r2SCAN+rVV10 run on vacuum-separated Hf0.5Zr0.5O2 (101) slab containing 8 cation planes and constructed from the non-centrosymmetric orthorhombic structure (space group Pca2_1), polar axis c, Hf and Zr in alternate planes, with 3 H2O taken up on each face per 37 Å² cell (remark: this method missed its lab check; includes the effect of the field from its faces' net charge; it may have no barrier to the lower form; only metastable) finished: mean H2O uptake energy per molecule, relative to the adsorbate-free film (negative if downhill) = -1.609 eV
r2SCAN+rVV10 run on vacuum-separated ZrO2 (001) slab containing 6 cation planes and constructed from the non-centrosymmetric orthorhombic structure (space group Pca2_1), polar axis c, with 2 × (O replaced by 2 F) on each face per 27 Å² cell, faces named by its polarization as cut (remark: not checked against measurements; the film left that phase as it relaxed, and what it became depends on the search; rough, as the bare film leaves this phase) finished: energy of the exchange reaction between the bare film and HF, evolving H2O, per O replaced by 2 F (negative if exothermic) = -2.754 eV
HSE06 on r2SCAN+rVV10 geometries run on vacuum-separated HfO2 (001) slab containing 6 cation planes and constructed from the non-centrosymmetric orthorhombic structure (space group Pca2_1), polar axis c, with 1 H2O taken up on each face per 26 Å² cell, faces named by its polarization as cut (remark: the same calculation in r2SCAN+rVV10 missed its lab check; the film left that phase as it relaxed, and what it became depends on the search; rough, as the bare film leaves this phase) finished: mean H2O uptake energy per molecule, relative to the adsorbate-free film (negative if downhill) = -1.146 eV